compound & space group & case & method & result & lab value \\
\hline
La$_{2}$Co$_{3}$O$_{9}$ (lanthanum cobalt oxide) & P$\bar{3}$m1 & - & r2SCAN & formation energy per atom -1.9 eV atom⁻¹ & - \\
LuMnGe (lutetium manganese germanide) & Pnma & - & r2SCAN & crystal density 8.96 g/cm^3; signed distance to the hull of all other phases (positive above) -25 meV/atom; energy of cohesion 4.48 eV atom⁻¹; density of states at the Fermi level 0.66 per eV per atom & - \\
SrCuGe$_{2}$O$_{6}$ & P$\bar{1}$ & - & r2SCAN & formation energy per atom -1.9 eV atom⁻¹ & - \\
SrRu$_{2}$O$_{6}$ (strontium ruthenium oxide) & R32 & - & r2SCAN & formation energy per atom -1.5 eV atom⁻¹ & - \\
HgF (mercury fluoride) & I4/mmm & - & HSE06 & computed smallest direct gap 3.64 eV & - \\
La-Ni-Zn compound La$_{3}$Ni$_{5}$Zn$_{4}$ & Cm & no spin & r2SCAN & crystal density 7.97 g/cm^3; energy of cohesion 3.67 eV atom⁻¹; density of states at the Fermi level 0.629 per eV per atom & - \\
Na5AuBi2 & I4/mcm & - & r²SCAN+rVV10 & magnetic moment per atom 0.0 Bohr magnetons per atom & - \\
Ti$_{3}$VS$_{4}$ (titanium vanadium sulfide) & P$\bar{3}$m1 & - & r²SCAN+D4 & magnetic moment per atom 0.0 Bohr magnetons per atom & - \\
KScBr4 & Pmmn & - & r2SCAN & volume 34 Å3/atom & - \\
CsTlTiO$_{3}$ (cesium thallium titanium oxide) & P2$_{1}$ & - & HSEsol & computed smallest direct gap 4.17 eV; crystal density 5.99 g/cm^3; signed distance to the hull of all other phases (positive above) 43 meV/atom & - \\
LiMoAs$_{2}$O$_{7}$ & C2 & - & r2SCAN & formation energy per atom -1.6 eV atom⁻¹ & - \\
NaMoF$_{6}$ (sodium molybdenum fluoride) & C2/m & - & r²SCAN+U & computed smallest direct gap 1.70 eV & - \\
Li-Ca-Bi compound LiCaBi & Pnma & - & r²SCAN+rVV10 & volume 26 Å3/atom & - \\
CeCdF$_{6}$ (cerium cadmium fluoride) & Pmn2$_{1}$ & - & r2SCAN & crystal density 5.96 g/cm^3; signed distance to the hull of all other phases (positive above) -9 meV/atom; energy of cohesion 4.72 eV atom⁻¹ & - \\
rhombohedral Y$_{2}$Co$_{17}$ & - & - & r2SCAN & crystal density 8.21 g/cm^3; signed distance to the hull of all other phases (positive above) -16 meV/atom; energy of cohesion 4.73 eV atom⁻¹; density of states at the Fermi level 0.89 per eV per atom & Y2Co17 (phase not stated): density 8.03 g/cm³ \\
WF$_{3}$ (tungsten fluoride) & R$\bar{3}$c & - & r²SCAN+U+rVV10 & volume 14 Å3/atom & - \\